Simulation summary

According to HISS, an ordered LaP$_{0.2}$As$_{0.8}$(010) slab [Immm] (12.2 Å thick) has a computed lowest direct bandgap of 0.295 eV.